Au on Si's site next to B on Si's site in diamond cubic Si (space group Fd-3m) (net spin 2 μB at charge 0 and 3 μB at charge -1) was studied in HSE06 (remark: the spin is unsure; the pair isn't bound at some charges; such values missed their lab check), where its emission FWHM at 0 K for electron capture in charge state 0 equals 0.10 eV and its full width at half maximum of the emission band at 0 K for hole capture at charge -1 equals 0.10 eV.